Simulation summary

Compound, Space group, Theory, "Frequency of the lowest-lying optic mode at the Brillouin-zone centre (r²SCAN, imaginary taken as negative) [cm-1]", "Maximum Γ-point phonon frequency ω_max (r²SCAN, no non-analytic term correction) [cm-1]", Lowest wavenumber of the cell-doubling phonons calculated with r2SCAN (negative if imaginary) [cm-1], "Largest imaginary phonon frequency (r2SCAN, given as negative, 0 if none) [cm-1]", Highest lattice vibrational frequency from the r2SCAN meta-GGA [cm-1], Average phonon frequency (r2SCAN) [cm-1]
Ga2Al4O9, P-3c1, "r2SCAN, harmonic", 118, 820, 63, 0, 844, 462
γ-GeSi2N4, -, "r2SCAN, harmonic", 269, 956, 190, 0, 988, 567